DFT results

At the GGA-PBE level, TbPtZn [Pnma, no. 62] (remark: 4f moments left out) shows a magnetic moment per atom of 0.00 μB per atom.
At the r²SCAN level, Tl2AgAlF6 [Fm-3m] shows a magnetic moment per atom of 0.00 μB per atom.
According to GGA-PBE, zinc tetrafluoroberyllate [P3121, no. 152] has a magnetic moment per atom of 0.00 μB per atom.
According to r2SCAN+rVV10, cerium oxychloride [P4/nmm, no. 129] has a magnetic moment per atom of 0.33 μB per atom.
At the GGA-PBE level, ramsdellite MnO2 [Pnma] shows a magnetic moment per atom of 0.00 μB per atom.
According to r²SCAN, orthorhombic sodium manganese dioxide has a magnetic moment per atom of 0.00 μB per atom.
At the r2SCAN+rVV10 level, Cs4Co2Fe2O9 [P-3] shows a magnetic moment per atom of 0.00 μB per atom.
At the r²SCAN level, Ag2SrGeSe4 [I222] shows a magnetic moment per atom of 0.00 μB per atom.